rev-vdW-DF2 predicts that the band of the bend of OH bonded to Si (mixed with the C-C stretch of CH3 bonded to C; rock of CH3 bonded to C; 2 modes per cell) at the reacting site after the step O-SiMe3* + AlMe2(OiPr) → O-AlMe(OiPr)* + SiMe4 (earlier: SiMe3(NMe2) binds at O-H and loses NMe2 as HNMe2) on (101)-oriented alpha-cristobalite SiO₂ with 4.9 Q3 Si-OH surface sites per nm² (computational cell 1.6 nm² in area) (remark: not checked against measurements; the product may have lower forms) has a surface-normal component of the infrared intensity per cell of 39 km/mol.